With DFT-r2SCAN, we obtain for a La dopant on a Sc site (LaSc) in rock-salt ScSe (1 in 16) an average DOS within approximately ±0.4 eV of the Fermi level of 0.641 states/eV per atom.
Calculations on a vanadium dopant on a Ti site (next to 8 Al and 4 Ti) in tetragonal Ti3InAl2 (P4/mmm, No. 123) (1 in 12) with DFT-r2SCAN yield an average DOS within approximately ±0.4 eV of the Fermi level of 0.749 states/eV per atom.
Calculations on monoclinic WTi3Mo2C6 (C2/m, No. 12) with r2SCAN+SOC yield an average DOS within approximately ±0.4 eV of the Fermi level of 0.316 states/eV per atom.
Calculations on Sc substituting for U in UAsSb (P4/nmm) (1 in 8) with PBEsol+SOC yield an average DOS within approximately ±0.4 eV of the Fermi level of 1.348 states/eV per atom, a net spin magnetization integrated over the cell of 1.808 Bohr magnetons, a maximum local spin moment of 1.325 Bohr magnetons and a maximum absolute local orbital moment of 2.117 Bohr magnetons.
Calculations on rhombohedral IrNiGe2Si2 (R-3m, No. 166) with r2SCAN+rVV10 yield an average DOS within approximately ±0.4 eV of the Fermi level of 0.278 states/eV per atom.
Calculations on an Ag dopant on a Tl site (AgTl) in rhombohedral Li5Tl2 (R-3m, No. 166) (1 in 8) with r2SCAN+rVV10 yield an average DOS within approximately ±0.4 eV of the Fermi level of 0.327 states/eV per atom.
Calculations on a neutral Ag interstitial in Ca3Pd7Ag2 (C2/m) (36-atom cell) with DFT-HSE06 yield an average DOS within approximately ±0.4 eV of the Fermi level of 0.263 states/eV per atom.
Calculations on a neutral Co vacancy (next to 2 Co and 6 Fe) in Fe3Co4 (R3m) (28-atom cell) with DFT-r2SCAN yield an average DOS within approximately ±0.4 eV of the Fermi level of 0.648 states/eV per atom, a spin polarization near the Fermi level of -60.55 %, a net spin magnetization integrated over the cell of 61.19 Bohr magnetons and a maximum local spin moment of 2.923 Bohr magnetons.
With N12, we obtain for a Rh dopant on a Pd site (RhPd) in PdCoO2 delafossite (14.3% Rh) an average DOS within approximately ±0.4 eV of the Fermi level of 0.304 states/eV per atom.
Calculations on tetragonal Ag4SnSe5 (I4/m, No. 87) with DFT (LDA) yield an average DOS within approximately ±0.4 eV of the Fermi level of 0.450 states/eV per atom.
With DFT-HSE06, we obtain for a Ta dopant on a Zr site (TaZr) in orthorhombic Hf2ZrRhAu2Al3 (Amm2, No. 38) (1 in 4) an average DOS within approximately ±0.4 eV of the Fermi level of 0.363 states/eV per atom.
With DFT (LDA), we obtain for orthorhombic PtHg4Cu3 (Pmmm, No. 47) an average DOS within approximately ±0.4 eV of the Fermi level of 0.304 states/eV per atom.
Calculations on neutral Zn on the Ga site (ZnGa) (4-fold site) in monoclinic Sr2ZnGa2 (C2/m, No. 12) (30-atom cell) with DFT-r2SCAN yield an average DOS within approximately ±0.4 eV of the Fermi level of 0.567 states/eV per atom.
With DFT-HSE06, we obtain for a neutral Mg-on-Ga antisite (6-fold site) in MgNi6Ga8 (R-3) (30-atom cell) an average DOS within approximately ±0.4 eV of the Fermi level of 0.257 states/eV per atom.
With DFT-PBEsol, we obtain for hexagonal Fe2Co19Pd9 (P-62m, No. 189) (middle pair) an average DOS within approximately ±0.4 eV of the Fermi level of 0.981 states/eV per atom, a spin polarization near the Fermi level of -59.44 %, a net spin magnetization integrated over the cell of 40.65 Bohr magnetons, a maximum local spin moment of 2.930 Bohr magnetons and a defect–defect interaction energy (negative if attractive) of 0.013 eV.
With DFT-PBEsol, we obtain for the neutral Ca vacancy (VCa) in trigonal BaCaCu2Si2 (P-3m1, No. 164) (24-atom cell) (remark: doubtful: the average over energy may be far from the value at the Fermi level itself, and can even change the other way) an average DOS within approximately ±0.4 eV of the Fermi level of 0.656 states/eV per atom.
Calculations on N substituting for S (site 1 of 3) in PdNb2S6 (C2/m) (1 in 18) with rVV10 yield an average DOS within approximately ±0.4 eV of the Fermi level of 0.245 states/eV per atom.
With rVV10, we obtain for the neutral Pt vacancy (VPt) (site 2 of 5) in tetragonal MoPt12In3 (P4/mmm, No. 123) (32-atom cell) an average DOS within approximately ±0.4 eV of the Fermi level of 0.694 states/eV per atom.
Calculations on tetragonal Mg2MnCoNi4N2 (I4/mmm, No. 139) with PBEsol+SOC (remark: not the ground state) yield an average DOS within approximately ±0.4 eV of the Fermi level of 0.731 states/eV per atom, a maximum local spin moment of 2.677 Bohr magnetons and a maximum absolute local orbital moment of 0.081 Bohr magnetons.
With DFT-r2SCAN, we obtain for a Sb dopant on a Si site (SbSi) (next to 3 Co, 5 Sc and 1 Si) in orthorhombic Sc3Co2Si3 (Cmcm, No. 63) (1 in 18) an average DOS within approximately ±0.4 eV of the Fermi level of 0.591 states/eV per atom.
Calculations on neutral S on the Se site (S_Se) in orthorhombic W3VS6Se2 (Imm2, No. 44) (24-atom cell) with HSE06+D3(BJ) (remark: doubtful: the cells may be in different spin or electronic states, so their differences needn't come from the stated change) yield an average DOS within approximately ±0.4 eV of the Fermi level of 0.186 states/eV per atom.
With DFT-HSE06, we obtain for tetragonal LaScGa6 (P4/mmm, No. 123) an average DOS within approximately ±0.4 eV of the Fermi level of 0.367 states/eV per atom.
Calculations on an Au dopant on an Ag site (AuAg) (4-fold site) in orthorhombic LaAg2Al2 (Cmme, No. 67) (1 in 12) with TASK yield an average DOS within approximately ±0.4 eV of the Fermi level of 0.464 states/eV per atom.
Calculations on triclinic Sn8Ge7Si (P1, No. 1) with DFT-r2SCAN (remark: doubtful) yield an average DOS within approximately ±0.4 eV of the Fermi level of 0.097 states/eV per atom.
Calculations on a Hf dopant on a Ta site (HfTa) in trigonal TiTaW (P3m1, No. 156) (1 in 9) with r2SCAN+rVV10 yield an average DOS within approximately ±0.4 eV of the Fermi level of 1.068 states/eV per atom.
Calculations on a Cu dopant on a Pt site (CuPt) (site 2 of 2) in Ni3Ti-type TiPt3 (1 in 24) with DFT (LDA) yield an average DOS within approximately ±0.4 eV of the Fermi level of 0.578 states/eV per atom.
With DFT-PBEsol, we obtain for monoclinic La2Ru2Al (C2/c, No. 15) an average DOS within approximately ±0.4 eV of the Fermi level of 0.615 states/eV per atom, a modulus of rigidity (Hill average) of 24.78 GPa, a Hill Young's modulus E_H of 68.30 GPa, a ν_H of 0.378, a polycrystalline P-wave velocity of 4.003 km/s and a transverse acoustic velocity v_T in polycrystalline form of 1.772 km/s.
With DFT-HSE06, we obtain for a neutral Zn-on-Ti antisite (site 2 of 4) in Ti9ZnIn2 (P4/mmm) (24-atom cell) an average DOS within approximately ±0.4 eV of the Fermi level of 0.840 states/eV per atom.
With AM05, we obtain for neutral Hf on the Ge site (HfGe) in tetragonal Hf2NbGe (P4/mmm, No. 123) (32-atom cell) an average DOS within approximately ±0.4 eV of the Fermi level of 0.798 states/eV per atom.
Calculations on Al substituting for S (3-fold site) in Sb2AsS2 (C2/m) (8.33% Al) with HSE06+D3(BJ) yield an average DOS within approximately ±0.4 eV of the Fermi level of 0.141 states/eV per atom.
Calculations on a Sb dopant on a Te site (SbTe) (next to 2 Ti and 1 Zr) in monoclinic ZrTiSe3Te (Pm, No. 6) (1 in 4) with rVV10 yield an average DOS within approximately ±0.4 eV of the Fermi level of 0.417 states/eV per atom.
Calculations on trigonal AlB2P3 (P3m1, No. 156) with DFT-PBEsol yield an average DOS within approximately ±0.4 eV of the Fermi level of 0.116 states/eV per atom.